Calculated properties

[r2SCAN ΔSCF on r2SCAN+rVV10 geometries] Mo(110), with half a layer of O in threefold hollows (2×1), surface Mo atom (bonded to O and 10 Mo, and to O of the adsorbate; 1.1 Å below the adsorbate-free surface's top heavy atom; one of 3 alike) beside reacted Ti(OiPr)4 (split into C9H21O3Ti (on Mo and O) and C3H7O (on Mo)), coverage 0.55 per nm² (remark: its lab check passed, but had no case like this; other products may be lower): core-level Mo 3d5/2 binding energy (from the Fermi level, calibrated to one measured line) = 228.20 eV, core-level Mo 3d5/2 binding-energy shift (relative to the substrate's own line) = 0.31 eV, initial-state part of the Mo 3d5/2 shift (relative to the substrate's own line) = 0.43 eV, final-state (screening) part of the Mo 3d5/2 shift (relative to the substrate's own line) = -0.12 eV